First-principles data

## Ni4Br5Cl3 in P1
SCAN+rVV10 results
remark: doubtful: it includes the strain energy of another functional's geometry
E_mix (ref. NiCl2 and NiBr2, both P21/c): 2.934 meV per atom

## ordered NiBr1.5Cl0.5 in P1, triclinic
rVV10 results
E_mix (ref. NiCl2 and NiBr2, both P21/c): 2.039 meV per atom